Calculated properties

1. beta-Ga2O3 (C2/m), Fe on Ga's site, charge +1, spin 2, on the Ga site with 6 O at a mean 2.00 Å, about C1 symmetry, nucleus: Ga with 6 O at 1.92 to 2.15 Å, 3.11 Å from the atom with the most spin: r²SCAN on HSE06 geometries (remark: the ground state is unsure) ⁶⁹Ga quadrupolar coupling constant CQ 11.1 MHz, site spin magnetisation (Voronoi-cell integration) 0.003 electrons
2. wurtzite GaN (P6_3mc), Va_{Ga}-Al_{Ga} pair, charge -2, spin 1/2, about C1 symmetry, nucleus: Ga with 4 N at 1.94 to 1.96 Å, 4.74 Å from the atom with the most spin: DD-PBE0 on HSE06 geometries ⁶⁹Ga quadrupolar coupling constant CQ 3.03 MHz, site spin magnetisation (Voronoi-cell integration) 0.003 electrons